DFT results

| Crystal | Case | Method | Remark | Result |
|---|---|---|---|---|
| an isolated pair of neutral B and Tc atoms | lowest electronic state found, head-on collision, by centre-of-mass energy | scalar-relativistic ωB97M-V | not checked against measurements | r$_{min}$(E = 1000 eV) 0.3798 angstrom; r$_{min}$(E = 3000 eV) 0.2383 angstrom |
| isolated neutral Ca–Xe atom pair | lowest state found, head-on (180° c.m. scattering), c.m. energies | scalar-relativistic r2SCAN | not checked against measurements | r$_{min}$(E = 1 eV) 2.682 angstrom; r$_{min}$(E = 3 eV) 2.299 angstrom; r$_{min}$(E = 10 eV) 1.913 angstrom; r$_{min}$(E = 30 eV) 1.564 angstrom; r$_{min}$(E = 100 eV) 1.187 angstrom; r$_{min}$(E = 300 eV) 0.881 angstrom |
| isolated neutral S–Tl atom pair | lowest state found, head-on (180° c.m. scattering), c.m. energies | scalar-relativistic PBE0 | not checked against measurements; lacks spin-orbit coupling, which matters here | r$_{min}$(E = 1 eV) 1.816 angstrom; r$_{min}$(E = 3 eV) 1.737 angstrom; r$_{min}$(E = 10 eV) 1.578 angstrom; r$_{min}$(E = 30 eV) 1.363 angstrom; r$_{min}$(E = 100 eV) 1.087 angstrom |
| isolated neutral Ge–Pt atom pair | lowest state found, head-on (180° c.m. scattering), c.m. energies | scalar-relativistic PBE0 | not checked against measurements | r$_{min}$(E = 1000 eV) 0.674 angstrom; r$_{min}$(E = 3000 eV) 0.4986 angstrom |
| isolated neutral In–Tl atom pair | lowest state found, head-on (180° c.m. scattering), c.m. energies | scalar-relativistic CCSD(T) | not checked against measurements | r$_{min}$(E = 300 eV) 1.029 angstrom |
| an isolated pair of neutral Pd and Te atoms | lowest electronic state found, head-on collision, by centre-of-mass energy | scalar-relativistic PBE0 | not checked against measurements | r$_{min}$(E = 1 eV) 1.921 angstrom; r$_{min}$(E = 3 eV) 1.843 angstrom; r$_{min}$(E = 10 eV) 1.682 angstrom; r$_{min}$(E = 30 eV) 1.479 angstrom; r$_{min}$(E = 100 eV) 1.222 angstrom; r$_{min}$(E = 300 eV) 0.975 angstrom |
| isolated neutral Rb–Ta atom pair | lowest state found, head-on (180° c.m. scattering), c.m. energies | scalar-relativistic r2SCAN | not checked against measurements; lacks spin-orbit coupling, which matters here | r$_{min}$(E = 1 eV) 2.300 angstrom; r$_{min}$(E = 3 eV) 2.063 angstrom; r$_{min}$(E = 10 eV) 1.764 angstrom; r$_{min}$(E = 30 eV) 1.490 angstrom; r$_{min}$(E = 100 eV) 1.190 angstrom |
| isolated neutral Na–Ti atom pair | lowest state found, head-on (180° c.m. scattering), c.m. energies | scalar-relativistic CCSD(T) | not checked against measurements; less sure, as one determinant describes the pair poorly | r$_{min}$(E = 1 eV) 2.135 angstrom; r$_{min}$(E = 3 eV) 1.789 angstrom |
| isolated neutral Ne–K atom pair | lowest state found, head-on (180° c.m. scattering), c.m. energies | scalar-relativistic LDA | not checked against measurements | r$_{min}$(E = 1000 eV) 0.3829 angstrom; r$_{min}$(E = 3000 eV) 0.2336 angstrom |
| an isolated pair of neutral Sb and Au atoms | lowest electronic state found, head-on collision, by centre-of-mass energy | scalar-relativistic MP2 | not checked against measurements | r$_{min}$(E = 1 eV) 1.981 angstrom; r$_{min}$(E = 3 eV) 1.899 angstrom; r$_{min}$(E = 10 eV) 1.736 angstrom; r$_{min}$(E = 30 eV) 1.532 angstrom; r$_{min}$(E = 100 eV) 1.274 angstrom; r$_{min}$(E = 300 eV) 1.024 angstrom |
| an isolated pair of neutral S and Ag atoms | lowest electronic state found, head-on collision, by centre-of-mass energy | scalar-relativistic LDA | not checked against measurements | r$_{min}$(E = 1 eV) 1.686 angstrom; r$_{min}$(E = 3 eV) 1.615 angstrom; r$_{min}$(E = 10 eV) 1.461 angstrom; r$_{min}$(E = 30 eV) 1.257 angstrom; r$_{min}$(E = 100 eV) 1.007 angstrom; r$_{min}$(E = 300 eV) 0.791 angstrom |
| an isolated pair of neutral Se and Sb atoms | lowest electronic state found, head-on collision, by centre-of-mass energy | scalar-relativistic CCSD(T) | not checked against measurements | r$_{min}$(E = 1 eV) 1.886 angstrom; r$_{min}$(E = 3 eV) 1.815 angstrom; r$_{min}$(E = 10 eV) 1.659 angstrom; r$_{min}$(E = 30 eV) 1.444 angstrom; r$_{min}$(E = 100 eV) 1.160 angstrom; r$_{min}$(E = 300 eV) 0.914 angstrom |
| isolated neutral Br–Pd atom pair | lowest state found, head-on (180° c.m. scattering), c.m. energies | scalar-relativistic Hartree-Fock | not checked against measurements | r$_{min}$(E = 1 eV) 1.912 angstrom; r$_{min}$(E = 3 eV) 1.816 angstrom; r$_{min}$(E = 10 eV) 1.621 angstrom; r$_{min}$(E = 30 eV) 1.392 angstrom; r$_{min}$(E = 100 eV) 1.127 angstrom; r$_{min}$(E = 300 eV) 0.899 angstrom |
| free pair of neutral tantalum atoms | lowest state found, head-on (180° c.m. scattering), c.m. energies | scalar-relativistic ωB97M-V | not checked against measurements; lacks spin-orbit coupling, which matters here | r$_{min}$(E = 1 eV) 1.805 angstrom; r$_{min}$(E = 3 eV) 1.731 angstrom; r$_{min}$(E = 10 eV) 1.593 angstrom; r$_{min}$(E = 30 eV) 1.410 angstrom; r$_{min}$(E = 100 eV) 1.183 angstrom |
| isolated neutral N–W atom pair | lowest state found, head-on (180° c.m. scattering), c.m. energies | scalar-relativistic PBE0 | not checked against measurements; lacks spin-orbit coupling, which matters here | r$_{min}$(E = 1 eV) 1.300 angstrom; r$_{min}$(E = 3 eV) 1.266 angstrom; r$_{min}$(E = 10 eV) 1.180 angstrom; r$_{min}$(E = 30 eV) 1.044 angstrom; r$_{min}$(E = 100 eV) 0.850 angstrom |
| isolated neutral Ca–Cd atom pair | lowest state found, head-on (180° c.m. scattering), c.m. energies | scalar-relativistic MP2 | not checked against measurements | r$_{min}$(E = 1 eV) 2.573 angstrom; r$_{min}$(E = 3 eV) 2.212 angstrom; r$_{min}$(E = 10 eV) 1.767 angstrom; r$_{min}$(E = 30 eV) 1.413 angstrom; r$_{min}$(E = 100 eV) 1.085 angstrom; r$_{min}$(E = 300 eV) 0.826 angstrom |
| isolated neutral As–Os atom pair | lowest state found, head-on (180° c.m. scattering), c.m. energies | scalar-relativistic LDA | not checked against measurements | r$_{min}$(E = 1000 eV) 0.672 angstrom; r$_{min}$(E = 3000 eV) 0.498 angstrom |
| an isolated pair of neutral Y and Tc atoms | lowest electronic state found, head-on collision, by centre-of-mass energy | scalar-relativistic Hartree-Fock | not checked against measurements | r$_{min}$(E = 3 eV) 1.957 angstrom; r$_{min}$(E = 10 eV) 1.645 angstrom; r$_{min}$(E = 30 eV) 1.397 angstrom; r$_{min}$(E = 100 eV) 1.136 angstrom; r$_{min}$(E = 300 eV) 0.909 angstrom; r$_{min}$(E = 1000 eV) 0.662 angstrom |
| isolated neutral Rb–Tl atom pair | lowest state found, head-on (180° c.m. scattering), c.m. energies | scalar-relativistic ωB97M-V | not checked against measurements; lacks spin-orbit coupling, which matters here | r$_{min}$(E = 1 eV) 2.526 angstrom; r$_{min}$(E = 3 eV) 2.249 angstrom; r$_{min}$(E = 10 eV) 1.897 angstrom; r$_{min}$(E = 30 eV) 1.571 angstrom; r$_{min}$(E = 100 eV) 1.240 angstrom |
| an isolated pair of neutral Lu and Os atoms | lowest electronic state found, head-on collision, by centre-of-mass energy | scalar-relativistic Hartree-Fock | not checked against measurements; lacks spin-orbit coupling, which matters here | r$_{min}$(E = 3 eV) 1.923 angstrom; r$_{min}$(E = 10 eV) 1.669 angstrom; r$_{min}$(E = 30 eV) 1.440 angstrom; r$_{min}$(E = 100 eV) 1.194 angstrom |
| isolated neutral Ba–Os atom pair | lowest state found, head-on (180° c.m. scattering), c.m. energies | scalar-relativistic LDA | not checked against measurements | r$_{min}$(E = 300 eV) 1.012 angstrom; r$_{min}$(E = 1000 eV) 0.764 angstrom; r$_{min}$(E = 3000 eV) 0.564 angstrom |
| isolated neutral Li–Zr atom pair | lowest state found, head-on (180° c.m. scattering), c.m. energies | scalar-relativistic r2SCAN | not checked against measurements; r2SCAN's free Zr atom has a configuration that isn't the lowest in CCSD(T) | r$_{min}$(E = 1 eV) 1.857 angstrom; r$_{min}$(E = 3 eV) 1.604 angstrom; r$_{min}$(E = 10 eV) 1.269 angstrom; r$_{min}$(E = 30 eV) 1.004 angstrom; r$_{min}$(E = 100 eV) 0.720 angstrom; r$_{min}$(E = 300 eV) 0.501 angstrom |
| isolated neutral Co–Os atom pair | lowest state found, head-on (180° c.m. scattering), c.m. energies | scalar-relativistic Hartree-Fock | not checked against measurements | r$_{min}$(E = 300 eV) 0.855 angstrom; r$_{min}$(E = 1000 eV) 0.647 angstrom; r$_{min}$(E = 3000 eV) 0.4712 angstrom |
| an isolated pair of neutral Na and As atoms | lowest electronic state found, head-on collision, by centre-of-mass energy | scalar-relativistic Hartree-Fock | not checked against measurements | r$_{min}$(E = 1 eV) 2.173 angstrom; r$_{min}$(E = 3 eV) 1.916 angstrom; r$_{min}$(E = 10 eV) 1.534 angstrom; r$_{min}$(E = 30 eV) 1.177 angstrom; r$_{min}$(E = 100 eV) 0.890 angstrom; r$_{min}$(E = 300 eV) 0.674 angstrom |